Calculated properties

Compound & Symmetry & Functional & In 5s orbital occupancy per atom & In 5s-band center vs. VBM (occupied states) [eV] & In 5p orbital occupancy per atom & In 5p-band center vs. VBM (occupied states) [eV] & Mo 4d orbital occupancy per atom & Mo 4d-band center vs. VBM (occupied states) [eV] \\
\hline
monoclinic Ca$_2$InMoO$_6$ & No. 14 & r2SCAN+U & 0.5 & -6.62 & 0.7 & -4.80 & 3.5 & -4.81 \\